DFT results

Calculations on CrFe6Ge (space group P4/mmm) with r2SCAN yield an energy of formation of 0.07 eV/atom.
Calculations on Pt6 Rh1 Ti1 (space group P4/mmm, tetragonal) with r2SCAN yield an energy of formation of -0.46 eV/atom.
Calculations on Cs2Pr2ThTe6 (space group C2/m) with r²SCAN+rVV10 yield an energy of formation of -1.61 eV/atom.
With r²SCAN+U+rVV10, we obtain for Cl6 Mg1 V2 (space group C2/m, monoclinic) an energy of formation of -1.80 eV/atom.
Calculations on HfZr4TiSi4 (space group P4/m) with r2SCAN yield an energy of formation of -0.90 eV/atom.
Calculations on In2 Mg1 Sr8 (space group Immm, orthorhombic) with r2SCAN yield an energy of formation of -0.19 eV/atom.
Calculations on Cu1 P1 Se4 (space group C2/c, monoclinic) with r²SCAN+rVV10 yield an energy of formation of -0.07 eV/atom.
Calculations on Mn1 Nb1 Ni1 (space group Imma, orthorhombic) with r2SCAN yield an energy of formation of -0.14 eV/atom.
Calculations on Ga4 Ir3 Mg1 Sr2 (space group P-4m2, tetragonal) with r2SCAN yield an energy of formation of -0.54 eV/atom.
With r²SCAN+rVV10, we obtain for Sr3GeH2 (space group Cmcm) an energy of formation of -0.62 eV/atom.
Calculations on B7 Co1 Sc3 (space group Cmcm, orthorhombic) with r2SCAN yield an energy of formation of -0.78 eV/atom.
Calculations on F6 Na4 Sr1 (space group R-3c, rhombohedral) with r2SCAN yield an energy of formation of -3.08 eV/atom.
With r2SCAN, we obtain for As1 Fe1 Hf1 (space group P4/nmm, tetragonal) an energy of formation of -0.68 eV/atom.
With r2SCAN, we obtain for Ce5 N6 U1 (space group C2/m, monoclinic) an energy of formation of -1.69 eV/atom.
Calculations on Th3Tl5 (space group Cmcm) with r2SCAN yield an energy of formation of -0.25 eV/atom.
With r2SCAN, we obtain for Ca1 In5 Mg1 (space group P4/mmm, tetragonal) an energy of formation of -0.25 eV/atom.
Calculations on C1 Mn2 P1 Y1 (space group Cmcm, orthorhombic) with r2SCAN yield an energy of formation of -0.73 eV/atom.
Calculations on N2 Sc1 Zr2 (space group Immm, orthorhombic) with r2SCAN yield an energy of formation of -1.60 eV/atom.
Calculations on Au2 La1 O4 (space group C2/c, monoclinic) with r2SCAN yield an energy of formation of -1.48 eV/atom.
With r2SCAN, we obtain for Hf4NiN2 (space group Cmcm) an energy of formation of -1.32 eV/atom.
Calculations on TiFeZn (space group I4mm) with r2SCAN yield an energy of formation of -0.13 eV/atom.
With r²SCAN+U, we obtain for As1 Cs1 F6 Ni1 (space group C2, monoclinic) an energy of formation of -2.38 eV/atom.
With r2SCAN, we obtain for LaGdCu2O2Te2 (space group P4mm) an energy of formation of -2.03 eV/atom.
Calculations on F6 I5 Sb1 (space group P-1, triclinic) with r²SCAN+rVV10 yield an energy of formation of -1.45 eV/atom.
With r2SCAN, we obtain for Sc4P3S (space group Pm-3m) an energy of formation of -1.85 eV/atom.
Calculations on Ti2Nb3Al3 (space group Pmmm) with r2SCAN yield an energy of formation of -0.32 eV/atom.
With r²SCAN+rVV10, we obtain for La3PtTe2 (space group I4/mmm) an energy of formation of -1.57 eV/atom.
With r2SCAN, we obtain for Co1 Ge4 Ni1 Y2 (space group Amm2, orthorhombic) an energy of formation of -0.68 eV/atom.
With r2SCAN, we obtain for Hg2 I1 Mg2 O6 (space group C2/m, monoclinic) an energy of formation of -1.26 eV/atom.
With r2SCAN, we obtain for ordered Sr0.75Ca0.25Sn4 (space group Imm2, orthorhombic) an energy of formation of -0.28 eV/atom.
With r2SCAN, we obtain for Al9 Rh8 Ti13 (space group R3m, rhombohedral) an energy of formation of -0.80 eV/atom.
Calculations on C13H19Cl2NO (space group P-1, triclinic) with r²SCAN+rVV10 yield an energy of formation of -0.22 eV/atom.